Computed values

cesium zinc molybdenum fluoride (CsZnMoF6) in Imma by r2SCAN+U → electron effective mass m* 0.59 m_e
Li2TlTaS4 in I-42m by r2SCAN → electron effective mass m* 1.10 m_e
Na2Pd(SeO3)2 in C2/m by r2SCAN → electron effective mass m* 2.80 m_e
Nb3SBr4Cl3 in P3m1 by r2SCAN+rVV10 → electron effective mass m* 3.50 m_e
intermetallic LiBaAlBi2 in I-4m2 by r2SCAN+rVV10 → electron effective mass m* 0.31 m_e
strontium niobium oxide (SrNb4O11) in P6322 by r2SCAN → electron effective mass m* 2.80 m_e
manganese indium fluoride (MnInF3) in P-1 by r2SCAN+U+rVV10 → electron effective mass m* 0.51 m_e
CrWO4 in P21/c by r2SCAN+U → electron effective mass m* 0.73 m_e
Sr3AtO7 in Cm by r2SCAN → electron effective mass m* 0.63 m_e
lithium strontium palladium fluoride (LiSrPdF6) in C2 by r2SCAN → electron effective mass m* 11.00 m_e
silver copper nickel fluoride (Ag2CuNiF6) in P21/c by r2SCAN+U → electron effective mass m* 11.00 m_e
Na2Mo3Te3O16 in C2 by r2SCAN → electron effective mass m* 20.00 m_e
ordered Rb1.5Na0.5AuP in Pm by r2SCAN+rVV10 → electron effective mass m* 0.35 m_e
KFe2Al3Si2O10(OH)2 in P1 by r2SCAN+U → electron effective mass m* 0.83 m_e
rubidium scandium plutonium telluride (Rb4Sc3PuTe8) in R-3m by r2SCAN+rVV10 → electron effective mass m* 11.00 m_e
C16H20N10O4S2Zn in P-1 by r2SCAN+rVV10 → electron effective mass m* 7.40 m_e
beta-barium metaphosphate by r2SCAN → electron effective mass m* 0.50 m_e
GaAl4Sb5 in Imm2 by r2SCAN+rVV10 → electron effective mass m* 0.25 m_e
BeSe2O5 in P-1 by r2SCAN+rVV10 → electron effective mass m* 1.20 m_e
sodium dysprosium chloride (Na3DyCl6) in P21/c by r2SCAN+rVV10 → electron effective mass m* 6.90 m_e
protactinium titanium chloride (PaTiCl6) in C2/m by r2SCAN+U+rVV10 → electron effective mass m* 4.30 m_e
titanium oxide (Ti11O14) in P-1 by r2SCAN+U → electron effective mass m* 1.00 m_e
rubidium gallium molybdenum oxide (RbGaMo2O8) in P-3m1 by r2SCAN → electron effective mass m* 4.20 m_e
Cs2MgBr3Cl in Immm by r2SCAN+rVV10 → electron effective mass m* 0.39 m_e
ScSbSe3 in P21/m by r2SCAN+rVV10 → electron effective mass m* 0.81 m_e
rubidium cobalt rhodium chloride (RbCo2RhCl8) in R-3 by r2SCAN+U+rVV10 → electron effective mass m* 16.00 m_e
Cs2Zr7CCl18 in R-3 by r2SCAN+rVV10 → electron effective mass m* 22.00 m_e
C14H20O2 in P21/c by r2SCAN+rVV10 → electron effective mass m* 14.00 m_e
sodium manganese bromide (NaMnBr3) in R-3 by r2SCAN+U+rVV10 → electron effective mass m* 6.90 m_e
CeUH2Br4 in P-6m2 by r2SCAN+rVV10 → electron effective mass m* 39.00 m_e
cesium gold oxide (CsAuO2) in Cmcm by r2SCAN → electron effective mass m* 2.10 m_e
NaTlOsF6 in P312 by r2SCAN → electron effective mass m* 18.00 m_e